Simulation summary

crystal  symmetry  case  theory  remark  result  measured
V₂W₂MoC₃N₂  Cm, monoclinic  sulfur atom occupying a carbon lattice site (S(C)) (next to 2 Mo, 1 V and 3 W), 11.1% S doping  r2SCAN+rVV10  -  DOS within ~0.4 eV of EF 0.186 states/eV per atom  -
GeSb₂Se₄  R3m, rhombohedral  -  HSE  doubtful: the step to a band edge, which was taken from another method's bands, may not hold here  theoretical largest energy gap near the Fermi level 0.409 eV; theoretical electronic gap between occupied and empty levels 0.409 eV  -
SnGe₄C  P3m1, trigonal  (112̄0) surface, 5.8 Å thick film  GGA-PBEsol  -  WF 4.3 eV  -
fcc Ti  -  -  revPBE  -  DOS within ~0.4 eV of EF 1.622 states/eV per atom  -
SrAg₂Hg  Cmcm, orthorhombic  -  PET-OMAD-S (machine-learned potential)  -  bulk modulus B 53 GPa  -
ScInGa₂O₆  P3m1, trigonal  -  GGA-PBEsol  -  unit cell dimension a 3.315 angstrom; unit-cell edge length c 12.16 angstrom  -
NbC  F-43m  (110) surface, 8.5 Å film  GGA-PBEsol  -  WF 4.0 eV  NbC (Fm-3m): work function 3.8 eV
PbSnS₂  Pmc2₁, orthorhombic  (110) surface, 5.9 Å thick film  GGA-PBE  -  theoretical smallest direct gap 1.174 eV  -
wurtzite AlN  P63mc  Cd substituting for Al, 1 in 36  r2SCAN+D4  -  total magnetization of the cell 1 Bohr magnetons; largest atomic spin magnetic moment 0.166 Bohr magnetons  -
K2NaNb3O9  P3m1  -  GGA-PBE  -  energy of mixing ΔE_mix (reference states: KNbO₃ and NaNbO₃, both in space group R3m) 2.494 meV/atom  -
MgZnO₂  Amm2, orthorhombic  at a (101̄0) biaxial strain of -0.5%  LAK  -  theoretical largest energy gap near the Fermi level 2.017 eV; theoretical electronic gap between occupied and empty levels 2.017 eV  Mg0.5Zn0.5O (alloy): band gap 4.5 eV (film, metastable solid solution)
GaS  -  neutral Ga-on-S antisite in a sheet, 36-atom cell  LDA  -  theoretical largest energy gap near the Fermi level 0.854 eV; theoretical electronic gap between occupied and empty levels 0.000 eV  -